According to HSE06, cubic AlAgNiHf (space group F-43m, #216) has an incompressibility of 128 GPa.
At the MACE-MPA-0 (machine-learned potential) level, orthorhombic ZnHg3S4 (space group Amm2, #38) shows an incompressibility of 52 GPa.
At the EAM (force field) level, tetragonal Pt4W (space group I4/m, #87) shows an incompressibility of 222 GPa.
According to r²SCAN, Ga4BP5 (space group I-4m2) has an incompressibility of 98 GPa.